Computed values

TiAl3-type InPd3 in I4/mmm, #139 by r2SCAN => r2SCAN square-wire resistivity ρ (w = 8 nm, T = 300 K) 16.7 micro-ohm cm
Ni4Be3Si in Im-3m by r2SCAN => r2SCAN square-wire resistivity ρ (w = 8 nm, T = 300 K) 23.5 micro-ohm cm
SnTlRh4Mg2 in P4/mmm, #123 by r2SCAN => r2SCAN square-wire resistivity ρ (w = 8 nm, T = 300 K) 34.7 micro-ohm cm
Sc2B2S in P-6m2 by r2SCAN => r2SCAN square-wire resistivity ρ (w = 8 nm, T = 300 K) 24.5 micro-ohm cm